Calculated properties

1. tetragonal HfO$_{8}$Ti$_{2}$Zr (space group P$\bar{4}$m2): PET-MAD-S 1.6 (machine-learned potential) (remark: doubtful: the cell and its end members may not have kept one structure) ΔH$_{mix}$ relative to HfZr$_{3}$O$_{8}$ (P$\bar{4}$m2) and HfTi$_{3}$O$_{8}$ (P$\bar{4}$m2) 31.93 meV per atom